Simulation summary

alpha-arsenic(III) telluride, ε_biax = +2% in the (001) plane, all other strains zero | PET-MAD-S 1.6+D3(BJ) (machine-learned potential) | strain energy: 3.747 meV/atom | mean biaxial stress (tension positive): 0.973 GPa
zinc-blende InSb (F-43m), +3% biaxial strain in the (111) plane | DFT (PBEsol) | strain energy: 15.99 meV/atom | mean biaxial stress (tension positive): 2.385 GPa
hcp Co (P63/mmc), +2% uniaxial strain along [1-100] | PET-OMat-S (machine-learned potential) | strain energy: 3.139 meV/atom | uniaxial stress (+ tensile, − compressive): 4.593 GPa
RbKLi2Se2 (P4mm), (110) biaxial strain, ε = +1.5% | DFT (PBEsol) | strain energy: 1.671 meV/atom | mean biaxial stress (tension positive): 0.755 GPa
RhAsSe (P213), (111) biaxial strain, ε = +1.5% | PET-OMAD-S (machine-learned potential) | strain energy: 5.575 meV/atom | mean biaxial stress (tension positive): 3.298 GPa
Ti4MoWAl6 (C2/m), +1.6% uniaxial strain along [010], other dimensions held | PET-OMat-S (machine-learned potential) | strain energy: 2.628 meV/atom | uniaxial stress (+ tensile, − compressive): 3.274 GPa
bismuth oxytelluride (I4/mmm), ε_[001] = +1%, uniaxial | r2SCAN meta-GGA | strain energy: 0.564 meV/atom | uniaxial stress (+ tensile, − compressive): 0.860 GPa
InAl2B2N5 (Imm2), ε_[001] = -1.5%, uniaxial | MACE-MPA-0+D3(BJ) (machine-learned potential) | strain energy: 1.826 meV/atom | uniaxial stress (+ tensile, − compressive): -4.143 GPa
NaMgBN2 (I-4m2), ε_[001] = -0.75%, uniaxial | SevenNet-l3i5 (machine-learned potential) | strain energy: 0.161 meV/atom | uniaxial stress (+ tensile, − compressive): -0.451 GPa
Ga2Al3PSb4 (R3m), +4.5% shear strain between [0001] and [11-20] | r2SCAN+D4 | strain energy: 5.455 meV/atom | shear stress component: 1.438 GPa
trizirconium tetranitride (R-3m), ε_biax = +1.6% in the (0001) plane, all other strains zero | PET-OMAD-S (machine-learned potential) | strain energy: 10.90 meV/atom | mean biaxial stress (tension positive): 8.450 GPa
CdZn4S3Te2 (R3m), (11-20) biaxial strain, ε = -1.5% | DFT (PBEsol) | strain energy: 3.518 meV/atom | mean biaxial stress (tension positive): -1.575 GPa
CdMgSTe (Pmm2), -0.75% biaxial strain in the (100) plane | TM | strain energy: 0.723 meV/atom | mean biaxial stress (tension positive): -0.500 GPa
zinc-blende mercury(II) telluride, (110) biaxial strain, ε = +0.5% | r2SCAN+D3(BJ)+SOC | strain energy: 0.352 meV/atom | mean biaxial stress (tension positive): 0.332 GPa
delafossite silver aluminium oxide (R-3m), +1.5% shear deformation between [0001] and [11-20] | SG4 | strain energy: 0.140 meV/atom | shear stress component: 0.256 GPa
K3TaSeTe3 (R3m), +1.6% uniaxial strain along [1-100] | r2SCAN meta-GGA | strain energy: -0.147 meV/atom | uniaxial stress (+ tensile, − compressive): -0.065 GPa